Compound  System  Method  Remark  Fermi level, counted upwards from the conduction band minimum, at which the ion takes two electrons and parts into a neutral O vacancy and a distant ion (charge +1) [eV]
Cl_O in amorphous In-Zn oxide (In:Zn = 1:5)  at an O site originally bonded to Zn at 1.94 Å, Zn at 1.94 Å, Zn at 2.03 Å, Zn at 2.14 Å  DD-PBE0  a learned potential made the glass; not checked against measurements; one site in one model; includes a lasting rearrangement of the glass  0.91
Cl_O in amorphous In-Ga-Zn-O (In:Ga:Zn = 2:3:1)  at an O site originally bonded to Ga at 1.83 Å, In at 2.01 Å, In at 2.33 Å  HSE06 (relaxed in HSE06)  a learned potential made the glass; not checked against measurements; one site in one model  -0.39
F_O defect in amorphous InGaZnO4  mean over 3 sites with 2 In + 1 Ga + 1 Zn around the replaced O  HSE06  a learned potential made the glass; not checked against measurements; some of the neutral vacancies are shallow in r2SCAN, and may ionise in a larger cell  0.58
Cl on O's site in amorphous In-Ga-Zn oxide (In:Ga:Zn = 5:1:6)  at an O site originally bonded to Zn at 1.94 Å, Zn at 1.97 Å, Zn at 2.03 Å, In at 2.10 Å  HSE06 (relaxed in HSE06)  a learned potential made the glass; not checked against measurements; one site in one model; includes a lasting rearrangement of the glass  1.01
F_O in amorphous Ga-Zn oxide (Ga:Zn = 1:5)  mean over sites  HISS  a learned potential made the glass; not checked against measurements  -0.07
F on O's site in amorphous In-Ga oxide (In:Ga = 3:1)  at an O site originally bonded to Ga at 1.81 Å, Ga at 1.99 Å, In at 2.10 Å  HISS  a learned potential made the glass; not checked against measurements; one site in one model  0.44
Cl on O's site in amorphous In-Ga oxide (In:Ga = 1:5)  at an O site originally bonded to Ga at 1.91 Å, Ga at 2.06 Å, Ga at 2.07 Å, In at 2.33 Å  DD-PBE0  a learned potential made the glass; not checked against measurements; one site in one model; includes a lasting rearrangement of the glass  0.06
F_O defect in amorphous Ga2O3  at an O site originally bonded to Ga at 1.82 Å, Ga at 1.87 Å, Ga at 2.16 Å  DD-PBE0  a learned potential made the glass; not checked against measurements; one site in one model  -0.60